First-principles data

GGA-PBE run on orthorhombic ordered Mg0.75Hg0.25O (Cmmm, No. 65) finished: conduction-band effective mass = 0.21 m_0
PET-OMAD-S (machine-learned potential) run on molybdenum disulfide (MoS2), ultrathin sheet, uniaxial strain ε_xx = +1.5%, x ∥ shortest lattice vector finished: strain energy per atom = 2.213 meV/atom, uniaxial stress (tension positive) = 1.687 N/m